Computed values

With r²SCAN+rVV10, we obtain for La3HfSb5 (space group P63/mcm) an orbital-resolved DOS at E_F for La 5d (eV⁻¹ per La atom) of 0.18, an orbital-resolved DOS at E_F for La 4f (eV⁻¹ per La atom) of 0.069, an orbital-resolved DOS at E_F for Hf 5d (eV⁻¹ per Hf atom) of 0.36, an orbital-resolved DOS at E_F for Sb 5s (eV⁻¹ per Sb atom) of 0.008 and an orbital-resolved DOS at E_F for Sb 5p (eV⁻¹ per Sb atom) of 0.30.

Calculations on Y4BiTeSe2 (space group P2/m, No. 10) with r²SCAN+rVV10 yield an orbital-resolved DOS at E_F for Y 4d (eV⁻¹ per Y atom) of 0.64, an orbital-resolved DOS at E_F for Bi 6s (eV⁻¹ per Bi atom) of 0.005, an orbital-resolved DOS at E_F for Bi 6p (eV⁻¹ per Bi atom) of 0.13, an orbital-resolved DOS at E_F for Te 5s (eV⁻¹ per Te atom) of 0.006, an orbital-resolved DOS at E_F for Te 5p (eV⁻¹ per Te atom) of 0.069 and an orbital-resolved DOS at E_F for Se 4p (eV⁻¹ per Se atom) of 0.047.

Calculations on WPd6Cu (space group P4/mmm, No. 123) with r2SCAN yield an orbital-resolved DOS at E_F for W 5d (eV⁻¹ per W atom) of 0.62, an orbital-resolved DOS at E_F for Pd 4d (eV⁻¹ per Pd atom) of 0.32 and an orbital-resolved DOS at E_F for Cu 3d (eV⁻¹ per Cu atom) of 0.28.

With r2SCAN, we obtain for TaNbRuRh (space group I-4m2, No. 119) an orbital-resolved DOS at E_F for Ta 5d (eV⁻¹ per Ta atom) of 1.15, an orbital-resolved DOS at E_F for Nb 4d (eV⁻¹ per Nb atom) of 1.26, an orbital-resolved DOS at E_F for Ru 4d (eV⁻¹ per Ru atom) of 0.61 and an orbital-resolved DOS at E_F for Rh 4d (eV⁻¹ per Rh atom) of 0.69.